Simulation summary

HSE06 run on Si(110) with an overlayer of SiO2, Si atom (bonded to 3 Si at 2.35 to 2.41 Å; 2.1 Å from the defect's centre; 3.0 Å into the Si from the interface) at a Si vacancy (charge -1; spin moment 1 μB; 4.8 Å into the Si from the interface) in a stack (remark: one small model of the interface) finished: ground-state IAO charge of Si = -0.22 e